First-principles data

optB88-vdW on rev-vdW-DF2 geometries run on bare Cu(100) substrate, ordered monolayer of the carboxylic acid C19H38O2 (R-COOH → RCOO* + ½ H2, R = octadecyl), coverage 3.94 molecules nm⁻², 1 per surface cell (remark: not checked against measurements; noisy by about 0.05 eV) finished: work function of the uncoated surface = 4.82 eV